Ni on the Al site at the metastable RuAl(110)‖O-terminated α-quartz SiO$_{2}$(0001) coincidence interface, solute coverage 1 atom per 1.26 nm², 10:6 coincidence cell, 0° rotation, SiO$_{2}$ strained 1.1% and -1% by RPBE (remark: not checked against measurements; an idealized interface, with no sites tried inside the SiO2; the partner has distorted; the clean interface may be only metastable; the host has moments that may be an artifact; the interface was relaxed in a higher electronic state) => segregation energy at the most stable site, relative to a substitutional site in bulk RuAl (negative = favorable segregation) -0.30 eV
substitutional Co on the Ru sublattice at the Σ9 (221)/[1$\bar{1}$0] STGB in CsCl-type RuAl, one segregated atom for every 0.80 nm² of boundary by RPBE (remark: not checked against measurements) => segregation energy at the most stable site, relative to a substitutional site in bulk RuAl (negative = favorable segregation) 0.15 eV
Co substituting for Al at the coincidence interface of RuAl(110) with N-terminated TiN(111), substituting on the most open Al site, one solute atom per 1.64 nm², matched at 13:21 surface cells, rotated by 11.3°, TiN strained by 1.7% and -1.2% by r²SCAN (remark: not checked against measurements; an idealized interface, with no sites tried inside the TiN) => energy of the segregated solute minus that of the solute on a substitutional site in bulk RuAl 0.08 eV